First-principles data

Q: What does RPBE ΔSCF on r²SCAN+rVV10 geometries give for a surface Pt atom (bonded to 9 Pt, and to Cl and Mo of the adsorbate; 0.1 Å above the adsorbate-free surface's top heavy atom) beside intact adsorbed MoO2Cl2 on pristine Pt(111) (surface coverage 0.94 nm⁻²) (remark: its lab check passed, but had no case like this; partly dissociated, with a bond stretched by over 18%)?
A: The Pt 4f7/2 BE (vs. E_F, one-point calibration to experiment) is 70.92 eV and the Pt 4f7/2 chemical shift referenced to the substrate's own Pt 4f7/2 line is -0.14 eV.